DFT results

Within r²SCAN+rVV10, Cs3AgTe (P63/mmc) is found to have a density of 3.38 g/cm³, an energy above competing phases of 315 meV/atom and a cohesive energy of 2.04 eV/atom.
ClCoI (P3m1) was studied in r²SCAN+U+rVV10, where its calculated least direct gap equals 1.73 eV.
Li2O4SrTh (Pmc21) was studied in r²SCAN, where its calculated band gap equals 4.4 eV.
FeO3Rb2 (Cmcm) (transition: Néel) was studied in r²SCAN+U fit to orders, Monte Carlo, where its Néel temperature by the fit to orders equals 50 K.